Calculated properties

| crystal | symmetry | method | mean distance d_avg of the 6 nearest atoms from the La site [Å] |
|---|---|---|---|
| La2Se3 | P21/m | PBEsol | 3.008 |
| BiIn2LaTe6 | Cm | r2SCAN+D3(BJ) | 3.210 |
| LaIn2SbTe6 | Pm | r2SCAN+rVV10 | 3.199 |